Computed values

r²SCAN+U gives Ra4Cu2Sc2O9 (Fmmm) a Cu–O nearest-neighbor distance of 1.82 angstrom, a Sc–O nearest-neighbor distance of 2.10 angstrom and a Ra–O nearest-neighbor distance of 2.77 angstrom.
r²SCAN gives thallium neptunium fluoride (Tl$_4$NpF$_{10}$) (C2/m) a Np–F nearest-neighbor distance of 2.20 angstrom and a Tl–F nearest-neighbor distance of 2.40 angstrom.
r²SCAN predicts that CaCuAl intermetallic (P$\bar{6}$2m) has a (ρλ)_max (worst transport axis) of 14.0 ×10⁻¹⁶ Ω m².
r²SCAN predicts that lutetium bismuth oxide (LuBiO$_3$) (R$\bar{3}$) has a 6p orbital population per Bi atom (occupied states) of 1.4, a VBM-referenced center of mass of the occupied Bi 6p partial DOS of -3.82 eV, a 2p orbital population per O atom (occupied states) of 5.0 and a VBM-referenced center of mass of the occupied O 2p partial DOS of -2.51 eV.
r²SCAN gives Mg3Rh2CuIn3 (P-62m) an elastic constant C$_{11}$ of 161 GPa, an elastic constant C$_{12}$ of 79.7 GPa, an elastic constant C$_{13}$ of 64.5 GPa, an elastic constant C$_{33}$ of 108 GPa and an elastic constant C$_{44}$ of 38.5 GPa.
r²SCAN+rVV10 gives sodium calcium plutonium bromide (NaCa$_2$PuBr$_8$) (P2/m) a magnetization M of 0.42 Bohr magnetons per atom.
r²SCAN predicts that Ca$_3$RhZn$_2$ intermetallic (Pnma) has a Ca 3d projected DOS at the Fermi level (states/eV per Ca atom) of 0.43, a Rh 4d projected DOS at the Fermi level (states/eV per Rh atom) of 0.31 and a Zn 3d projected DOS at the Fermi level (states/eV per Zn atom) of 0.006.
r²SCAN predicts that LiZn(CO$_3$)(OH) (Pmn2$_1$) has an average Bader volume of Li of 3.1 Å³, an average Bader volume of Zn of 10.6 Å³, an average Bader volume of H of 1.8 Å³, an average Bader volume of C of 3.2 Å³ and an average Bader volume of O of 16.1 Å³.
r²SCAN+rVV10 gives francium thallium oxide (Fr$_3$TlO$_2$) (P2$_1$/m) an energy above the convex hull of 0.0 meV/atom, a crystallographic density D$_x$ of 7.56 g/cm^3 and a heat of formation with spin-orbit effects included of -1.135 eV atom⁻¹.
r²SCAN predicts that Ti$_6$InGa intermetallic (P$\bar{6}$m2) has a volume-specific absorption cross-section σ$_{abs}$/V of a small sphere in H₂O (400–700 nm) of 15 μm²/μm³ and a volume-specific absorption cross-section σ$_{abs}$/V of a small sphere in H₂O (700–1350 nm) of 5.3 μm²/μm³.
r²SCAN+rVV10 gives C$_{11}$H$_{14}$N$_2$O$_5$ (P$\bar{1}$) a 2p orbital population per N atom (occupied states) of 2.8 and a VBM-referenced center of mass of the occupied N 2p partial DOS of -5.75 eV.
r²SCAN shifted to the HSE06 gap gives neodymium iron gallium sulfide (Nd$_3$FeGaS$_7$) (P6$_3$) (remark: 4f levels left out) a computed optical absorption onset relative to E$_g$ of 0.88 eV, an absorption threshold for vertical transitions at α = 10 μm⁻¹ of 3.68 eV, an α$_{direct}$ at λ = 589 nm of 0.00 per μm and an ideal solar cell efficiency for a 0.5 μm thick absorber with direct absorption only of 2.6 %.
r²SCAN predicts that barium strontium gold phosphide (BaSrAu$_2$P$_2$) (P$\bar{3}$m1) has a cell volume per atom of 24.4 Å^3/atom.
r²SCAN+rVV10 predicts that strontium silver arsenide (Sr$_2$AgAs$_2$) (C2/m) has a real permittivity ε′ at 633 nm of 15 and an absorptive part ε$_2$ of the complex permittivity for 633 nm light of 9.0.
r²SCAN predicts that hafnium zirconium carbide (HfZrC$_2$) (P4/mmm) has a bulk modulus K of 238 GPa.
r²SCAN gives Ca$_2$RhAg intermetallic (Fm$\bar{3}$m) a reflectivity (450 nm) of 62 %, a reflectivity (550 nm) of 68 %, a reflectivity (633 nm) of 64 % and a reflectivity (650 nm) of 63 %.
r²SCAN predicts that nickel zinc silicide (NiZn$_2$Si$_2$) (C2/m) has a lightness (L*) of 81, an a* (CIELAB colour) of -2, a CIELAB b* of -1 and a metric chroma C*$_{ab}$ of 2.
r²SCAN gives Ag5AuZn6 (Cmmm) a lightness (L*) of 84, an a* (CIELAB colour) of 8, a CIELAB b* of 7 and a metric chroma C*$_{ab}$ of 11.
r²SCAN gives Sc$_3$ZrC$_2$Sb$_2$ (P3m1) an average Bader volume of Sc of 10.7 Å³, an average Bader volume of Zr of 13.7 Å³, an average Bader volume of C of 17.8 Å³ and an average Bader volume of Sb of 31.2 Å³.
r²SCAN gives zirconium titanium oxide (ZrTiO$_4$) (C2/m) a valence-band separation E$_{v1}$ − E$_{v2}$ of 0.04 eV.
HSE06 gives LuY5S6 (C2/m) a computed band gap of 0.00 eV.
r²SCAN predicts that Sc5Ga2Te (I4/mcm) (remark: metallic, and in good metals electrons carry most of the heat) has a B/G of 1.77, a longitudinal sound velocity v$_L$ of 5.28 km s⁻¹, a v$_t$ of 3.00 km s⁻¹, an average elastic wave velocity v$_m$ of 3.34 km s⁻¹, a T$_D$ of 357 K and a minimum lattice thermal conductivity of 0.81 W m-1 K-1.
r²SCAN+rVV10 shifted to the HSE06 gap predicts that C8H8FNO2 (P21/c) has a refractive index in the long-wavelength limit of 1.71, an electronic contribution to the dielectric constant of 2.91, a n at 589 nm of 1.74, a long-wavelength birefringence of 0.128, a birefringence (λ = 589 nm) of 0.147 and an Abbe's number of 29.
r²SCAN gives the 119Sn Mössbauer spectrum of copper zinc tin oxide (CuZnSnO$_4$) (Imma) a δ(Sn) relative to CaSnO$_3$ or SnO$_2$ of 0.23 mm/s, a Sn quadrupole splitting of 0.37 mm/s, a principal component of the electric field gradient at the tin site of -4.27 ×10²¹ V/m² and a η of the EFG at Sn of 0.52.